Computed values

At the DFT (r2SCAN) level, a substitutional lanthanum impurity at the silicon site in TiSi (titanium monosilicide) (Pnma, No. 62) (remark: not checked against measurements) shows a solution energy of La relative to bulk La and bulk Si of 5.18 eV.

According to PBEsol on r2SCAN geometries, interstitial Ca in amorphous Al3O3N (total cell charge 0, mean over cells of the lowest-energy site) (remark: not checked against measurements; a learned potential made the glass) has a solution energy referenced to bulk Ca of -0.20 eV and a solution energy relative to a free Ca atom of -2.30 eV.

At the RPBE on r2SCAN geometries level, the molybdenum interstitial in Nb4N3 (I4/mmm, No. 139) (remark: not checked against measurements) shows a solution energy of Mo relative to bulk Mo of 6.85 eV.

At the RPBE on r2SCAN geometries level, a substitutional germanium impurity at the nickel site in NiSi2 (nickel disilicide) (Fm-3m, No. 225) (remark: not checked against measurements) shows a solution energy of Ge relative to bulk Ge and bulk Ni of 3.60 eV.

According to HSE06 on r2SCAN geometries, interstitial Ru in amorphous ZrSiO4 (total cell charge 0, mean over cells of the lowest-energy site) (remark: not checked against measurements; a learned potential made the glass) has a solution energy relative to a free Ru atom of -2.26 eV.

According to PBEsol on r2SCAN geometries, the iridium interstitial in Ni3Si (trinickel silicide) (Pm-3m, No. 221) (remark: not checked against measurements; it pushes an atom of Ni off its site) has a solution energy of Ir relative to bulk Ir of 4.03 eV.

At the RPBE on r2SCAN geometries level, a substitutional cadmium impurity at the aluminum site in AlIr (Pm-3m, No. 221) (remark: not checked against measurements) shows a solution energy of Cd relative to bulk Cd and bulk Al of 2.44 eV.

At the DFT (r2SCAN) level, a substitutional bismuth impurity at the phosphorus site in MoP (molybdenum phosphide) (P-6m2, No. 187) (chemical potentials bounded by the elemental phases or spontaneous vacancy formation, competing compounds not considered) (remark: not checked against measurements) shows a solution energy of Bi under Mo-rich conditions, relative to bulk Bi of 3.29 eV and a solution energy of Bi under P-rich conditions, relative to bulk Bi of 4.70 eV.

According to DFT (r2SCAN), a substitutional iridium impurity at the carbon site in HfC (hafnium carbide) (Fm-3m, No. 225) (remark: not checked against measurements) has a solution energy of Ir relative to bulk Ir and diamond of 5.50 eV.

According to DFT (r2SCAN), interstitial Li in amorphous Cu50Zr50 (geometry-optimized from the largest cavities, site average) (remark: not checked against measurements; a learned potential made the glass) has a solution energy referenced to bulk Li of 0.73 eV and a solution energy at the easiest hop's saddle against bulk Li of 1.43 eV.

At the PBEsol on r2SCAN geometries level, a substitutional sodium impurity at the iridium site in IrO2 (iridium oxide) (P42/mnm, No. 136) (remark: not checked against measurements) shows a solution energy of Na relative to bulk Na and bulk Ir of -0.18 eV.

At the DFT (r2SCAN) level, a substitutional gold impurity at the aluminum site in AlTi2N (P63/mmc, No. 194) (remark: not checked against measurements) shows a solution energy of Au relative to bulk Au and bulk Al of 0.17 eV.

At the optB86b-vdW on r2SCAN geometries level, a substitutional yttrium impurity at the tantalum site in TaSi2 (tantalum disilicide) (P6222, No. 180) (chemical potentials bounded by the elemental phases or spontaneous vacancy formation, competing compounds not considered) (remark: not checked against measurements) shows a solution energy of Y under Ta-rich conditions, relative to bulk Y of 1.18 eV and a solution energy of Y under Si-rich conditions, relative to bulk Y of -0.18 eV.

At the HSE06 on r2SCAN geometries level, interstitial Ir in amorphous La2Hf2O7 (q = +1, EF = Eg/2 above the VBM, average of the lowest-energy sites of all cells) (remark: not checked against measurements; a learned potential made the glass) shows a solution energy relative to a free Ir atom of -4.14 eV.

According to RPBE on r2SCAN geometries, Na on Mo's site in MoC (P-6m2) (remark: not checked against measurements) has a solution energy of Na relative to bulk Na and bulk Mo of 5.78 eV.

According to r2SCAN+rVV10 on rescaled r2SCAN geometries, Cl bound to the Si vacancy in Ni2Si (dinickel silicide) (Pnma, No. 62) (relative to the defect-free crystal, Cl adjacent to 9 Ni, HCl as Cl source and H2 as by-product, pure Si as reservoir for the removed Si) (remark: not checked against measurements) has a solution energy without ZPE correction of 4.61 eV and an energy of solution corrected for zero-point vibrations using r2SCAN frequencies of 4.60 eV.

According to RPBE on r2SCAN geometries, a substitutional silver impurity at the titanium site in TiSi2 (titanium disilicide) (Cmcm, No. 63) (remark: not checked against measurements) has a solution energy of Ag relative to bulk Ag and bulk Ti of 4.30 eV.

According to PBEsol on r2SCAN geometries, a substitutional titanium impurity at the zirconium site in ZrB2 (zirconium diboride) (P6/mmm, No. 191) (remark: not checked against measurements; may not be converged with the cell's size) has a solution energy of Ti relative to bulk Ti and bulk Zr of 0.30 eV.

At the optB86b-vdW on r2SCAN geometries level, a substitutional palladium impurity at the nitrogen site in AlTiN2 (I41/amd, No. 141) (alloy with an ordered atomic arrangement) (remark: not checked against measurements) shows a dissolution energy of Pd with bulk Pd and N2 as reference states of 8.10 eV.

At the DFT (r2SCAN) level, vacancy-trapped sulfur in Ta (tantalum) (P42/mnm, No. 136) (preferred of the inequivalent Ta sites, S surrounded by 8 Ta, including vacancy formation, S from H2S with evolution of H2) (remark: not checked against measurements) shows a solution energy without ZPE correction of -0.38 eV and an E_sol (with ZPE) of -0.48 eV.

At the DFT (r2SCAN) level, the manganese interstitial in NbN (niobium nitride) (P-6m2, No. 187) (remark: not checked against measurements) shows a solution energy of Mn relative to bulk Mn of 7.09 eV.

At the DFT (r2SCAN) level, a substitutional tantalum impurity at the titanium site in TiB2 (titanium diboride) (P6/mmm, No. 191) (remark: not checked against measurements; may not be converged with the cell's size) shows a solution energy of Ta relative to bulk Ta and bulk Ti of 0.82 eV.

At the RPBE on r2SCAN geometries level, a substitutional zinc impurity at the carbon site in W2C (ditungsten carbide) (P-31m, No. 162) (most stable of the symmetry-inequivalent sites) (remark: not checked against measurements) shows a solution energy of Zn relative to bulk Zn and diamond of 4.43 eV.

According to optB86b-vdW on r2SCAN geometries, Ir on Ru's site in Ru2Al3 (I4/mmm) (remark: not checked against measurements) has a solution energy of Ir relative to bulk Ir and bulk Ru of -0.69 eV.